Task: estimate the r2SCAN+rVV10//rev-vdW-DF2 result for the reaction MoCp(CO)(NO)* → MoCp(CO)* + NO* on Mo(111) (remark: this method puts whole depositions too far uphill).
Answer: reaction energy at infinite separation of the adsorbed species -0.05 eV

Q: What does RPBE//rev-vdW-DF2 give for the conversion of cyclic CHCHCHCHCHCHCHCH to open-chain CHCHCHCHCHCHCHCH (both adsorbed) on Cu(111) (remark: not checked against measurements)?
A: The reaction energy at infinite separation of the adsorbed species is 1.28 eV.

Task: estimate the r2SCAN+rVV10 result for one NO molecule in a-SiCN:H with 21 at.% H (modeled as Si46N32C26H28) (transition state of the bottleneck hop in one glass model, through a ring of 11 Si, 7 C and 4 N, centred 1.89 Å from the closest atom of the undistorted host, tightest contact 2.05 Å from guest O to host H) (remark: the glass is a bond-switching model; the search can miss sites where the gas takes an electron or reacts; for the intact gas, which may also react with the glass).
Answer: rigid-host harmonic ω_max of the guest 1880 cm^-1, 2nd highest harmonic frequency of the guest (host atoms fixed) 290 cm^-1, 3rd highest harmonic frequency of the guest (host atoms fixed) 190 cm^-1, 4th highest harmonic frequency of the guest (host atoms fixed) 110 cm^-1 and 5th highest harmonic frequency of the guest (host atoms fixed) 80 cm^-1

Task: estimate the PBEsol ΔSCF on r2SCAN+rVV10 geometries result for a Cl atom (bonded to Si, and to Al of the surface) of intact adsorbed SiH2Cl2 on amorphous Al2O3 with 7.2 F atoms/nm² (adsorbed at a surface density of 0.90 × 10¹⁴ per cm²) (remark: not checked against measurements; one small patch, and a learned potential made the glass; the surface is metastable, as it has a lower form).
Answer: ΔEB(Cl 2p3/2) relative to Si-bonded Cl in SiH2Cl2 gas 0.32 eV

Q: What does r²SCAN give for an In atom (bonded to 5 O; 3.47 Å from the defect) at an O vacancy holding one H (charge +1; as H on metal; the missing O was bonded to 2 In and 2 Zn; nearest metals Zn at 2.0 Å, Zn at 2.0 Å, In at 2.1 Å, Zn at 3.2 Å and Ga at 3.3 Å) in amorphous InGaZnO4 (cooled at 270 K/ps) (remark: not checked against measurements; a learned potential made the glass; includes a lasting rearrangement of the glass; without the cell's charged background, about 0.2 eV higher per unit of positive charge; with the core hole its sign may differ)?
A: The In 1s binding energy shift in the initial-state approximation, relative to the In mean in the pristine film is 0.11 eV and the initial-state chemical shift of the In 1s XPS binding energy from the same atom's defect-free value is 0.06 eV.

Task: estimate the r2SCAN-D4//ωB97X-D3(BJ) result for gaseous TiCl3(NH3)⁻ (triplet, anion of: amminetrichlorotitanium) (remark: the singlet is spin-contaminated, so the true gap is probably about twice this).
Answer: Eel(S = 0) − Eel(S = 1) 0.50 eV

Q: What does ωB97M-V//ωB97X-D3(BJ) give for the gas-phase dissociation CrCp2 → CrCp + Cp (remark: not checked against measurements)?
A: The bond dissociation energy D_0 is 3.82 eV.

Q: What does ωB97M-V//ωB97X-D3(BJ) give for gaseous GeH3I (name: iodogermane) (remark: not checked against measurements; probably a little low, as the bonds to iodine come out too short)?
A: The vertical electron detachment energy of the anion is 2.15 eV.